Computed values

DFT-HSE06 gives ScNi<sub>3</sub>PtAu [#160] (remark: doubtful: the cell and its end members may not have kept one structure) a mixing enthalpy with respect to F-43m ScNi<sub>4</sub>Au and F-43m ScPt<sub>4</sub>Au of -50.40 meV/atom.